Simulation summary

| Formula | Symmetry | Case | Theory | Result | experimental value |
|---|---|---|---|---|---|
| BaMgPF | P4/nmm, no. 129 | calculated at 600 K | r2SCAN | phonon thermal conductivity (κ_ph) 2.8 W m⁻¹ K⁻¹; k_L (no isotope scattering) 2.8 W m⁻¹ K⁻¹; lattice thermal conductivity of a polycrystal with 100 nm grains 2.1 W m⁻¹ K⁻¹; lattice component of thermal diffusivity 1.5 mm²/s; isochoric volumetric heat capacity 1.82 MJ/(m³ K); heat-capacity-weighted anharmonic phonon linewidth as a percentage of frequency 3.2 | - |
| zirconium disulfide | R-3m, no. 166 | calculated at 300 K | r2SCAN+rVV10 | κ_lat (a axis) 16 W m⁻¹ K⁻¹; phonon thermal conductivity along b 16 W m⁻¹ K⁻¹; κ_L,c 2.4 W m⁻¹ K⁻¹ | ZrS2 (P-3m1): thermal conductivity 2.22 W/(m K) |
| neodymium ytterbium sulfide NdYbS3 | Cmcm, no. 63 | calculated at 300 K | r2SCAN | κ_lat (a axis) 4.1 W m⁻¹ K⁻¹; phonon thermal conductivity along b 2.0 W m⁻¹ K⁻¹; κ_L,c 1.8 W m⁻¹ K⁻¹ | - |
| strontium bismuth oxide SrBi2O6 | P-31m, no. 162 | calculated at 600 K | r2SCAN | κ_lat (a axis) 3.5 W m⁻¹ K⁻¹; phonon thermal conductivity along b 3.5 W m⁻¹ K⁻¹; κ_L,c 1.8 W m⁻¹ K⁻¹ | - |